First-principles data

non-crystalline InGaZnO4, O atom (bonded to 2 Ga and 1 Zn; 2.54 Å from the defect) at interstitial H (charge -1; as H on metal; nearest metals In at 1.9 Å, Zn at 2.1 Å, Ga at 2.1 Å, Zn at 2.3 Å and In at 3.1 Å) | r2SCAN (remark: not checked against measurements; a learned potential made the glass; usually not the lowest form at this charge; without the cell's charged background, about 0.2 eV higher per unit of positive charge; with the core hole its sign may differ) | ΔEB(O 1s, initial state) with respect to the pristine-film O average: -0.27 eV | O 1s BE shift (initial state only, same atom, defective minus pristine): -0.18 eV